First-principles data

Within DFT (LDA), orthorhombic La₂AlSi(010) (#38) (slab thickness = 4.5 Å) (remark: doubtful: it includes the strain energy of another functional's geometry) is found to have a specific surface energy of 1.21 J/m^2.

The (010) surface of In2Al2PSb3 (Cm) (4.4 Å film) was studied in PET-MAD-S 1.6 (machine-learned potential), where its specific surface energy equals 0.48 J/m^2.

orthorhombic V₂AuS₄(100) (#44) (slab thickness = 6.3 Å) was studied in DFT-r2SCAN, where its specific surface energy equals 1.00 J/m^2.

monoclinic K₂CaBr₄(100) (#12) (slab thickness = 6.1 Å) was studied in DFT-HSE06, where its specific surface energy equals 0.15 J/m^2.

The (100) surface of Ca4BiTe2I (I4/mmm) (15.8 Å film) was studied in vdW-DF2 (remark: doubtful: it includes the strain energy of another functional's geometry), where its specific surface energy equals 0.33 J/m^2.

monoclinic NbPt₂Pd₆(001) (#12) (slab thickness = 5.9 Å) was studied in DFT-r2SCAN, where its specific surface energy equals 1.60 J/m^2.

The (110) surface of MgHf2Zr (P4mm) (6.6 Å film) was studied in PET-OMAD-S (machine-learned potential), where its specific surface energy equals 1.52 J/m^2.

monoclinic PbSnSTe(010) (#8) (slab thickness = 8.6 Å) was studied in DFT (LDA) (remark: doubtful: it includes the strain energy of another functional's geometry), where its specific surface energy equals 0.46 J/m^2.

Within PET-MAD-S 1.6 (machine-learned potential), orthorhombic CuZn₃Ga(010) (#63) (slab thickness = 17.2 Å) is found to have a specific surface energy of 0.96 J/m^2.

Within N12, tetragonal Na₄InBr₅(001) (#87) (slab thickness = 12.2 Å) (remark: doubtful: it includes the strain energy of another functional's geometry) is found to have a specific surface energy of 0.04 J/m^2.

The (100) surface of AgNi2GaF8 (Cmmm) (10.0 Å film) was studied in WC (remark: doubtful: it includes the strain energy of another functional's geometry), where its specific surface energy equals 0.56 J/m^2.

tetragonal Ag₅SF₄(100) (#87) (slab thickness = 7.8 Å) was studied in SevenNet-0 (machine-learned potential), where its specific surface energy equals 0.28 J/m^2.

Within DFT-PBEsol, tetragonal CrAl₈(001) (#139) (slab thickness = 3.9 Å) is found to have a specific surface energy of 1.34 J/m^2.

hexagonal Y₃NiIn₅(10-10) (#189) (slab thickness = 12.8 Å) was studied in HSEsol (remark: doubtful: it includes the strain energy of another functional's geometry), where its specific surface energy equals 1.15 J/m^2.

Within HISS, hexagonal SrTiSn₃(11-20) (#194) (slab thickness = 10.4 Å) (remark: doubtful: it includes the strain energy of another functional's geometry) is found to have a specific surface energy of 1.08 J/m^2.

The (010) surface of TiTaNi2Si2 (Amm2) (7.9 Å film) was studied in DFT (LDA) (remark: doubtful: it includes the strain energy of another functional's geometry), where its specific surface energy equals 2.32 J/m^2.

tetragonal Mg₂Sc₂Ir₄B(101) (#139) (slab thickness = 4.7 Å) was studied in optB88-vdW (remark: doubtful: it includes the strain energy of another functional's geometry), where its specific surface energy equals 1.67 J/m^2.

Within PET-MAD-S 1.6 (machine-learned potential), rhombohedral Zr₂InN(11-20) (#166) (slab thickness = 8.1 Å) is found to have a specific surface energy of 1.86 J/m^2.

monoclinic TaIrO₄(100) (#12) (slab thickness = 11.9 Å) was studied in r2SCAN+D3(BJ)-ATM, where its specific surface energy equals 1.71 J/m^2.

The (100) surface of Pd2Au3Sn2 (C2/m) (4.6 Å film) was studied in PET-OMat-S (machine-learned potential), where its specific surface energy equals 0.87 J/m^2.

Within SOGGA, tetragonal PuPt₂Si₂(100) (#129) (slab thickness = 4.2 Å) (remark: not the ground state; doubtful: it includes the strain energy of another functional's geometry) is found to have a specific surface energy of 1.70 J/m^2.

Within DFT (LDA), orthorhombic TaRhSi(100) (#62) (slab thickness = 9.5 Å) (remark: doubtful: it includes the strain energy of another functional's geometry) is found to have a specific surface energy of 3.41 J/m^2.

Within DFT-HSE06, the (10-10) surface of MgY4Zn2Al (R-3m) (4.4 Å film) (remark: doubtful: it includes the strain energy of another functional's geometry) is found to have a specific surface energy of 1.19 J/m^2.

tetragonal PtGaSi(100) (#129) (slab thickness = 10.3 Å) was studied in rev-vdW-DF2 (remark: doubtful: it includes the strain energy of another functional's geometry), where its specific surface energy equals 1.27 J/m^2.

tetragonal U₂BiN₂(101) (#139) (slab thickness = 7.4 Å) was studied in DFT-PBEsol, where its specific surface energy equals 1.39 J/m^2.

Within MACE-MPA-0+D3(BJ) (machine-learned potential), orthorhombic ZrTi₂GeO₈(010) (#35) (slab thickness = 9.9 Å) is found to have a specific surface energy of 1.16 J/m^2.

The (010) surface of NiCu2Sn4 (C2/m) (10.3 Å film) was studied in BEEF-vdW (remark: doubtful: it includes the strain energy of another functional's geometry), where its specific surface energy equals 0.74 J/m^2.

Within DFT-r2SCAN, tetragonal Nb₃Si₂(101) (#127) (slab thickness = 6.2 Å) is found to have a specific surface energy of 2.60 J/m^2.

rhombohedral indium oxide(11-20) (slab thickness = 8.3 Å) was studied in PBEsol+D3 (remark: doubtful: it includes the strain energy of another functional's geometry), where its specific surface energy equals 1.65 J/m^2.

Within HSE12, tetragonal Sc₄PdGa₃(110) (#123) (slab thickness = 11.7 Å) (remark: doubtful: it includes the strain energy of another functional's geometry) is found to have a specific surface energy of 1.30 J/m^2.

orthorhombic CaPdCd(100) (#62) (slab thickness = 10.8 Å) was studied in DFT (LDA) (remark: doubtful: it includes the strain energy of another functional's geometry), where its specific surface energy equals 1.25 J/m^2.

A (100) slab of zhangpeishanite (BaFCl) (slab thickness = 10.9 Å) was studied in SevenNet-l3i5 (machine-learned potential), where its specific surface energy equals 0.37 J/m^2.